RuAl5 (I4/mcm) was studied in MS-B86bl, where its mean density of states in a window of roughly ±0.4 eV centred on EF equals 0.450 states/eV per atom.